| Crystal | Symmetry | Method | Bulk modulus [GPa] |
|---|---|---|---|
| Sn₂AgYSe₄ | P2/m, #10 | r²SCAN+rVV10 | 62 |
| RuAgF₆ | R3̄, #148 | DFT-r2SCAN | 16 |
| BaPdO3 | P63cm | DFT-r2SCAN | 77 |
| Sc5RhPd4 | P4/mmm | DFT-r2SCAN | 127 |
| BaBePO₄F | Cc, #9 | DFT-r2SCAN | 79 |
| La2Pt2SbP | P3m1 | DFT-r2SCAN | 104 |
| Fe₆HfGe₄Si₂ | P6/mmm, #191 | DFT-r2SCAN | 154 |
| USr₂Tl₃Te₆ | C2/m, #12 | r²SCAN+rVV10 | 29 |